Simulation summary

monoclinic ordered Ga₀.₅Al₁.₅O₃ (Cm, No. 8) | PBE | average volume per atom 10 Å³ per atom
RuCo3 (R-3m) | PBEsol | average volume per atom 11 Å³ per atom